DFT results

The (100) surface of NbAu in Cmme (3.6 Å film) was studied in HSEsol+SOC (remark: doubtful: it includes the strain energy of another functional's geometry), where its surface energy equals 2.12 J/m2.
a (100)-oriented RhLaSiN surface in P4/nmm (7.9 Å slab) was studied in SevenNet-l3i5 (machine-learned potential), where its surface energy equals 1.00 J/m2.
Within HSE06, a (100) slab of tetragonal CePdAl$_{3}$ (8.5 Å thick film) (remark: doubtful: it includes the strain energy of another functional's geometry) is found to have a surface energy of 1.53 J/m2.
a (001)-oriented Cu$_{4}$Pd$_{4}$Pt surface in I4/mmm (3.7 Å slab) was studied in PBEsol, where its surface energy equals 1.91 J/m2.
a (110)-oriented Al$_{3}$Ni$_{2}$Mn surface in P4/mmm (5.9 Å slab) was studied in HSE06 (remark: doubtful: it includes the strain energy of another functional's geometry), where its surface energy equals 1.57 J/m2.
Within r²SCAN+SOC, the (110) surface of Cd4S3Se in Pmn21 (10.9 Å film) (remark: doubtful: it includes the strain energy of another functional's geometry) is found to have a surface energy of 0.40 J/m2.
Within vdW-DF2, the (010) surface of Ba2Al in C2/m (4.5 Å film) (remark: doubtful: it includes the strain energy of another functional's geometry) is found to have a surface energy of 0.37 J/m2.
Within PET-MAD-S 1.6 (machine-learned potential), the (11-20) surface of TiNb3CN3 in R3m (6.2 Å film) is found to have a surface energy of 2.69 J/m2.
a (010)-oriented BaHOBr surface in Pnma (6.5 Å slab) was studied in PBEsol+D3 (remark: doubtful: it includes the strain energy of another functional's geometry), where its surface energy equals 0.53 J/m2.
Within LDA, the (010) surface of TiW3 in Immm (6.6 Å film) (remark: doubtful: it includes the strain energy of another functional's geometry) is found to have a surface energy of 3.41 J/m2.
Within r²SCAN+rVV10, a (110)-oriented CoFeTaTi surface in F$\bar{4}$3m (8.4 Å slab) (remark: doubtful) is found to have a surface energy of 2.85 J/m2.
Within r²SCAN+rVV10, the (101) surface of TiZn in P4/mmm (4.5 Å film) is found to have a surface energy of 2.09 J/m2.